{"compound": "Ga–O bond cleavage in Ga(OH)F(H2O)-OGa(OH)2(H2O) (a cluster model of Ga2O3) by HF together with H3O⁺ in aqueous solution", "system": "with 3 extra waters treated explicitly, 1 mol L⁻¹ preassembled etchant, metal first coordinates the incoming group", "method": "LC-ωPBE-D3(BJ)/SMD//B3LYP-D4", "remark": "this method missed its lab check; the metal has fewer neighbors than in many solids, so may react far more easily than its film; the metal may hold too few waters; ωB97M-V's barriers on metals are below measured ones; forms with a further bridge, which can be much lower, were left out", "Gibbs energy barrier at 25 °C (largest rise from the reactants or any minimum reached first) [kJ/mol]": 32.4, "log10 of the Eyring rate per bond in s⁻¹ (25 °C, 1 mol/L of preassociated etchant)": 7.1}
{"compound": "R3m InGaZnO4 with W substituted for 4% of the Zn atoms (4.9×10²⁰ cm⁻³)", "system": "separate Ga and Zn layers, neutral dopants (periodic supercell), pristine r2SCAN lattice, site symmetry 3m, spin-orbit coupling excluded", "method": "LAK on r2SCAN geometries", "remark": "the same calculation in HSE06 missed its lab check", "calculated change in the band gap (undoped host with as many electrons in jellium) [eV]": 0.012, "rise of the absorption edge (undoped host with as many electrons in jellium) [eV]": 1.133, "optical effective mass (undoped host with as many electrons in jellium) [m_e]": 0.415, "unscreened plasma energy (undoped host with as many electrons in jellium) [eV]": 1.81}
{"compound": "Ir(CO)3 on CH3C-precovered Ir(111) (6.2 CH3C/nm²)", "system": "lateral cell area: 1.61 nm²", "method": "optB88-vdW//rev-vdW-DF2", "remark": "the same calculation in rev-vdW-DF2 missed its lab check on clean surfaces", "formation energy (against Ir(s), CH4(g), H2O(g) and H2(g)) [eV]": 4.15}
{"compound": "gas-phase ligand exchange Ti(N(CH3)2)2Cl2 + SiH3N(CH3)2 → Ti(N(CH3)2)3Cl + SiH3Cl", "method": "PW6B95-D3(BJ)//ωB97X-D3(BJ)", "remark": "not checked against measurements", "reaction enthalpy at 298 K [kJ/mol]": 28.4}
{"compound": "aqueous-phase gallium–phosphorus bond oxidation of Ga(OH)2(H2O)-PH2 (a model cluster for GaP) with H2O2 as the oxidizing agent and H3O⁺ present", "system": "nonconcerted oxidation, 3 additional explicit H₂O, 1 M preformed etchant complex", "method": "ωB97M-V/SMD//B3LYP-D4", "remark": "this method missed its lab check; includes the metal's uptake of water; the metal may hold too few waters", "Gibbs energy of the first transition state relative to the separated reactants (3 H transfers, 25 °C) [kJ/mol]": 29.3, "Gibbs energy of the first intermediate relative to the separated reactants (with the bond whole and no new group other than water on the metal, 25 °C) [kJ/mol]": -17.4, "Gibbs energy of the second transition state relative to the separated reactants (Ga-O forms and 2 H transfers, 25 °C) [kJ/mol]": 21.0, "Gibbs energy of the second intermediate relative to the separated reactants (with the bond whole and a new group other than water on the metal, 25 °C) [kJ/mol]": -24.1}
{"compound": "rutile tin dioxide", "space_group": "P4_2/mnm", "system": "Mn on the Sn site (Mn_Sn), charge -1, spin 2, about C2h symmetry, nucleus: O with 1 Mn at 1.95 Å and 2 Sn at 2.07 to 2.08 Å, 1.95 Å from the atom with the most spin, mean of 2 alike", "method": "r2SCAN on HSE06 geometries", "remark": "in a test radical the isotropic part was over 25% off the all-electron value", "isotropic ¹⁷O hyperfine coupling a [MHz]": 0.93, "axial ¹⁷O hyperfine coupling b (A∥ = a + 2b) [MHz]": 1.96}
{"compound": "uncovered (0001) face of titanium", "system": "C atom (in C6H5CoO; bonded to H, 2 C and Co, and to Ti of the surface) of the adsorbed product of the step CoCp(CO)2 → Co(C5H5)(CO)* + CO*, adsorbed at a surface density of 0.84 × 10¹⁴ per cm²", "method": "r2SCAN on r2SCAN+rVV10 geometries", "remark": "the product may have lower forms", "Bader charge of C (ground state) [e]": -0.23, "Bader charge of C (with the core hole, counting its charge) [e]": -1.27, "adsorbate's gain of Bader electrons with the core hole (which overstates the charge transfer)": 0.66}
{"compound": "amorphous Ga-Zn oxide (Ga:Zn = 1:2)", "system": "Zn atom (with a share of the trapped electrons; neighbours O at 1.90, 1.97 and 2.20 Å; nearest metal Zn at 2.37 Å; 2.38 Å from the defect) at interstitial H (charge -1; as a hydroxyl; nearest metals Zn at 2.4 Å, Zn at 2.4 Å, Ga at 2.5 Å, Zn at 2.9 Å and Zn at 3.1 Å)", "method": "LAK on r2SCAN geometries", "remark": "such values missed their lab check; a learned potential made the glass; metals trap two of the electrons, and in HSE06 such forms are almost never as stable as charge +1; includes a lasting rearrangement of the glass", "quadrupole coupling C_Q of ⁶⁷Zn [MHz]": 24.6, "field-gradient asymmetry η": 0.83}
{"compound": "aqueous [AsO(C2H3O2)2(OH)2]⁻ ion", "system": "trigonal bipyramidal, singlet, ligand bound by 2 carboxyl O; ligand, in any protonation state: acetate", "method": "B3LYP-D4/C-PCM with no outer waters", "highest harmonic wavenumber [cm-1]": 3172}
{"compound": "C2 adsorbed on the AlCl-precovered (6.6 nm⁻²), Al/Co-terminated CoAl(110) surface", "system": "lateral cell area: 0.91 nm²", "method": "optB88-vdW//rev-vdW-DF2", "remark": "the same calculation in rev-vdW-DF2 missed its lab check on clean surfaces", "formation energy (against CH4(g) and H2(g)) [eV]": 3.60}
{"compound": "antipolar orthorhombic Pbca Hf0.5Zr0.5O2", "system": "lattice-matched to the polar phase's (101) plane under +2% biaxial strain, own minimum-energy orientation, cation disorder from a single Hf16Zr16O64 SQS", "method": "r2SCAN", "remark": "not checked against measurements", "shortest edge of the pseudocubic cell [Å]": 5.059, "middle edge of the pseudocubic cell [Å]": 5.152, "longest edge of the pseudocubic cell [Å]": 5.284}
{"compound": "indium zinc oxide (amorphous, 1 In per 5 Zn)", "system": "O atom (of a hydroxyl; neighbours Zn at 1.97 Å (which has 4 O), Zn at 2.01 Å (4 O), Zn at 2.02 Å (4 O); H at 1.032 Å; 1.03 Å from the defect) at interstitial H (charge +1; as a hydroxyl; nearest metals Zn at 2.3 Å, Zn at 2.3 Å, Zn at 2.6 Å, Zn at 2.6 Å and Zn at 2.7 Å)", "method": "r2SCAN", "remark": "such values missed their lab check; a learned potential made the glass", "quadrupole coupling C_Q of ¹⁷O [MHz]": 3.31, "field-gradient asymmetry η": 0.69}
{"compound": "ZnEt2 adsorbed on GaN(10-10), with one OH on each top Ga and one H on each top N", "system": "adsorbed without dissociation, 1.01/nm²", "method": "r2SCAN+rVV10", "shortest bond from adsorbate Zn to surface O [Å]": 2.27, "largest change in Zn-C bond length on adsorption [Å]": 0.062}
{"compound": "SrO-terminated, hydroxylated and reconstructed tetragonal SrTiO3(001) surface with two-Sr-bridging OH and lattice OH, after exchanging 5.0 OH per nm² for F", "system": "removal of one surface atom as SrF2(g), A = 1.21 nm² per surface cell", "method": "rev-vdW-DF2//r2SCAN+rVV10", "remark": "not checked against measurements; an upper bound", "removal energy (at the easiest site found, with any ligands taken from the surface) [eV]": 3.83}
{"compound": "a single Ni adatom on V(110)", "method": "r2SCAN+rVV10", "remark": "this method missed its lab check on metal adatoms; the slab's magnetism may be an artefact", "adsorption energy from the free atom (negative if bound) [eV]": -4.616}
{"compound": "F on O's site in amorphous In-Zn oxide (In:Zn = 5:1)", "method": "HSE06", "remark": "a learned potential made the glass; not checked against measurements; a lower hop is often missed; one hop doesn't show how mobile it is; the sites that gave a value needn't be typical", "standard deviation over sites of the lowest single-hop barrier (charge +1, F moves to another place) [eV]": 0.52}